## Mg$_2$MnCl$_6$, two-dimensional structure
vdW-DF-cx results
electron affinity: 4.6 eV

## (001) YAl surface in #63, 6.6 Å thick
HSE06 results
calculated band gap: 0.0 eV

## ordered Ga$_{0.5}$Al$_{0.5}$Sb in #21, neutral antimony on the gallium site (Sb$_{Ga}$) (site 1 of 2), 24-atom simulation cell
r2SCAN results
mean outward shift of the defect site's first shell of neighbours: 0.258 Å
largest shift of a host atom: 0.332 Å

## Cu2HgSiS4 in Pmn21, Re substituting for Hg, 1 in 4
HLE17 results
net spin moment of the cell: 1.002 μB
largest spin moment on one atom: 0.616 μB